At the HSE06@PBE level, orthorhombic Al5NP4(100) surface (Imm2) (3.7 Å thick) shows an EA of 3.52 eV.

According to DFT (PBEsol), monoclinic Na-La-Ag-Zn compound NaLaAg2Zn2(010) surface (Cm) (9.3 Å thick) has a mean nearest-neighbour (NN) spacing of 2.744 angstrom, a geometric slab thickness excluding atomic radii of 7.058 angstrom and a shortest interatomic distance of 2.534 angstrom.

At the revPBE level, the (001) surface of Co (Fm-3m) (5.2 Å film) shows a vacuum work function of 4.31 eV. In experiments on Co (fcc, Fm-3m), the work function is 5 eV.

According to DFT-LDA, orthorhombic Ag-Sn compound Ag3Sn(100) surface (Pmmn) (4.7 Å thick) has a mean nearest-neighbour (NN) spacing of 2.873 angstrom, a geometric slab thickness excluding atomic radii of 2.483 angstrom and a shortest interatomic distance of 2.862 angstrom.

According to RPBE, PdPt3GeSi3 (Pm) (remark: doubtful: it includes the strain energy of another functional's geometry) has a ΔH_f of -0.53 eV per atom.

According to DFT (PBEsol), a neutral Hf vacancy (site 1 of 4) in Hf4N3 (R3m) (28-atom cell) has an electronic density of states near the Fermi level (within about 0.4 eV) of 0.389 states/eV per atom.

According to r²SCAN+D3(BJ), a two-dimensional (2D) nanosheet of orthorhombic magnesium chloride MgCl2 (Pmma) (layer count 3) has a CBM effective mass of 0.37 m₀.

According to DFT-LDA, orthorhombic Cd4ZnS3Se2(100) surface (Imm2) (6.2 Å thick) has an EA of 4.20 eV.